Simulation summary

Formula, System, Theory, Remark, Result
clean NiAl(110), "surface Ni atom (bonded to H, 6 Al and 3 Ni, and to Se of the adsorbate; 0.1 Å below the adsorbate-free surface's top heavy atom; one of 2 alike) beside reacted H2Se (split into Se (on Al and Ni) and 2 × H (on Ni)), coverage 1.08 per nm²", RPBE ΔSCF on r2SCAN+rVV10 geometries, "its lab check passed, but had no case like this; other products may be lower", "Ni 2p3/2 binding energy (referenced to the Fermi level, calibrated to one measured line) 852.77 eV; E_B(Ni 2p3/2) − E_B(substrate Ni 2p3/2) -0.10 eV"
"clean (010)-oriented NiSi surface (Pnma convention, b shorter than a and c)", "surface Ni atom (bonded to 4 Si, and to Cl of the adsorbate; 0.1 Å above the adsorbate-free surface's top heavy atom) beside reacted BCl3 (split into BCl2 (on Ni and Si) and Cl (on Si)), coverage 0.89 per nm²", r2SCAN ΔSCF on r2SCAN+rVV10 geometries, "its lab check passed, but had no case like this; the thin slab distorts; the surface is metastable, as it has a lower form; its calibration, in a metal, may not carry over; other products may be lower", "Ni 2p3/2 binding energy (referenced to the Fermi level, calibrated to one measured line) 852.76 eV"